DFT results

Crystal	Space group	Case	Theory	Remark	Result
AlN(10-10) with coadsorbed NH2 and H, one on each first-layer Al and N atom, respectively	-	surface N atom (bonded to Al, and to Ta of the adsorbate; accepting 2 H bonds from N; level with the adsorbate-free surface's top heavy atom) beside the adsorbed product of the step N-H* + N-Ta(NH2)4* → (N)2Ta(NH2)3* + NH3 (earlier: TaCl5 binds at N-H and loses Cl as HCl, then NH3 replaces the grafted group's Cl with NH2, releasing HCl (four times)), adsorbate coverage of 1.08 per nm²	HSE06 ΔSCF on r2SCAN+rVV10 geometries	its lab check passed, but had no case like this; one NH2 had gained or lost an atom beforehand, which the equation doesn't show; the product may have lower forms	EB(N 1s) (adsorbate-free surface E_vac = 0, calibrated to one experimental line) 399.98 eV; N 1s CLS relative to the substrate component -0.96 eV
non-crystalline In–Ga–Zn oxide with [In]:[Ga]:[Zn] = 4:1:1	-	O atom (neighbours Ga at 1.83 Å (which has 4 O), In at 2.06 Å (5 O), In at 2.11 Å (5 O); 2.66 Å from the defect) at an O vacancy (charge +2; the missing O was bonded to 2 In and 1 Ga; nearest metals In at 2.3 Å, Ga at 2.6 Å, In at 2.8 Å, Zn at 3.0 Å and In at 3.8 Å), broadening = 1 eV, energy calibrated to expt. ZnO peak	r2SCAN with a full core hole	not checked against measurements; a learned potential made the glass	oxygen K-edge photoabsorption cross section at peak 1 of 3 1.00 Mb; peak absorption cross section at the oxygen K edge (2nd peak out of 3) 0.74 Mb; O K-edge NEXAFS cross section at the 3rd of 3 maxima 0.87 Mb
monoclinic zirconia	No. 14	Sc–Nb defect pair (ScZr–NbZr), charge +1, spin 1/2, about C1 symmetry, nucleus: O with 2 Zr at 2.18 to 2.26 Å and 1 Sc at 2.20 Å, with the most spin	HSE06	a lower, rearranged state exists	p-orbital spin population in the atom's PAW sphere 0.664 electrons
non-crystalline In–Ga–Zn oxide with [In]:[Ga]:[Zn] = 10:1:1	-	O atom (bonded to 3 In; 3.29 Å from the defect) at an O vacancy (charge 0; the missing O was bonded to 4 In; nearest metals In at 1.7 Å, In at 2.0 Å, In at 2.5 Å, In at 2.9 Å and Zn at 3.7 Å)	HSE06 on r2SCAN geometries	such values missed their lab check; a learned potential made the glass; the sign means little, as η is near 1	nuclear quadrupole coupling constant C_Q of ¹⁷O 2.92 MHz
titanium monosilicide	No. 62	Mg-on-Ti substitution (MgTi), Δμi ≤ 0 and vacancy E_f ≥ 0 as the only bounds on the rich limits, no limits from other compounds	PBEsol on r2SCAN geometries	not checked against measurements	solution energy of Mg under Ti-rich conditions, relative to bulk Mg 2.44 eV; solution energy of Mg under Si-rich conditions, relative to bulk Mg 0.73 eV
diamond cubic Si	Fd-3m	Te on Si's site next to a vacancy of Si, charge 0, spin 1, about C3v symmetry, nucleus: Si with 4 Si at 2.36 to 2.37 Å, 3.97 Å from the atom with the most spin, mean of 6 alike	r2SCAN on HSE06 geometries	the ground state is unsure	net spin within the atom's Voronoi cell 0.033 electrons
CH2 adsorbed on the MeCp-precovered Ru(0001) surface (1.9 MeCp/nm²)	-	in-plane cell area 1.59 nm²	optB88-vdW//rev-vdW-DF2	the same calculation in rev-vdW-DF2 missed its lab check on clean surfaces; the clean surface's cell may differ in width	ΔE_ads relative to the clean surface (positive = weaker adsorption) 0.09 eV
BN	P63/mmc	layered hexagonal structure, in shear on (10-10) along [-12-10], other stresses relaxed	r2SCAN+rVV10	past the first instability in r2SCAN+rVV10	shortest B–N bond length at peak stress among bonds present in the unstrained crystal 1.34 Å; largest separation of initially neighbouring boron and nitrogen atoms at the highest stress reached 1.66 Å
a-In2O3	-	In atom (bonded to 6 O at 2.10 to 2.49 Å), quenched structure 5, no defects	LAK on r2SCAN geometries	such values missed their lab check, which had only other elements; a learned potential made the glass	¹¹⁵In C_Q -178 MHz
hydroxylated monoclinic HfO2(-111), with 2.3 terminal OH and 2.3 bridging OH per nm²	-	band of the O-H stretch of OH bonded to Hf (one mode per cell) at the reacting site before the step O-H* + TaCl5 → O-TaCl4* + HCl, 1.3 nm² cell	rev-vdW-DF2	not checked against measurements	out-of-plane IR intensity per cell 12 km/mol
near-interfacial V_O defect containing 2 added H atoms, a-HfO2 on a-SiO2	-	z = 0.8 Å into amorphous SiO2, with z = 0 at interface 1	HSE06	one site in one model; a nearby site is lower; a lower state of another sort isn't counted; not checked against measurements	Eb relative to 2 free H atoms (positive if bound), at fixed charge q = +2 6.12 eV
O vacancy with added H and F near the interface of orthorhombic Hf0.5Zr0.5O2(100) on amorphous SiO2	-	depth into orthorhombic Hf0.5Zr0.5O2 from interface 1: 0.3 Å	HSE06	one site in one model; shallow levels aren't counted	stable charge state with the Fermi level at the VBM of orthorhombic Hf0.5Zr0.5O2 2 e; most stable charge state for EF at the conduction band minimum of orthorhombic Hf0.5Zr0.5O2 -2 e
near-interface oxygen vacancy in a-HfO2/a-InGaZn4O7	-	z = 0.6 Å into amorphous InGaZn4O7, with z = 0 at interface 1	r2SCAN	one site in one model; one charge is only metastable; the glass itself may hold the carrier; the defect moves or rebonds away from this site; a lower state of another sort isn't counted; a lower structure may be missing; the same calculation in HSE06 missed its lab check	thermodynamic charge-state transition energy (+2/0) measured from the valence band top of amorphous InGaZn4O7 2.16 eV
a-InGaZnO4 cooled at a rate of 270 × 10¹² K/s	-	hydroxyl's O at interstitial H (charge +1)	r2SCAN with half a core hole	such values missed their lab check; a learned potential made the glass; some sites include a lasting rearrangement of the glass	average shift in the center of gravity of the O K-edge absorption spectrum relative to the same atom without the defect (36 sites) 1.34 eV; defect-induced shift of the O K-edge XAS centroid for the same atom (lowest of 36 sites) 0.76 eV; defect-induced shift of the O K-edge XAS centroid for the same atom (highest of 36 sites) 2.02 eV; 1σ dispersion of the change in X-ray absorption centroid position at the oxygen K edge over 36 sites 0.29 eV; mean O K-edge XAS centroid shift for the 7 sites bonded to 2 In and 1 Zn, relative to the same atom in the defect-free structure 1.33 eV; mean O K-edge XAS centroid shift for the 4 sites bonded to 1 In and 1 Ga, relative to the same atom in the defect-free structure 1.54 eV
a shorted capacitor of polar (Pca21) HfO2 (111) between Ni(111) electrodes	-	6 cation planes thick, fcc Ni strained to fit the film, abrupt single-domain model, polarization counted from cubic fluorite, planes counted from the interface that the polarization points away from	r2SCAN+rVV10	not checked against measurements	g(EF) for cation layer 1 0.043 per eV per cation; g(EF) for cation layer 2 0.0024 per eV per cation; g(EF) for cation layer 3 0.00016 per eV per cation; g(EF) for cation layer 4 0.00022 per eV per cation; g(EF) for cation layer 5 0.0040 per eV per cation; g(EF) for cation layer 6 0.076 per eV per cation
bare InAs(110) surface	-	surface As atom (bonded to H and 3 In; 0.4 Å below the adsorbate-free surface's top heavy atom) beside the adsorbed product of the step H2O → OH* + H* (H2O dissociates at a bond to H), adsorbate coverage of 0.64 per nm²	HSE06 ΔSCF on r2SCAN+rVV10 geometries	its lab check passed, but had no case like this; the product may have lower forms	As 3d5/2 CLS relative to the substrate component 0.59 eV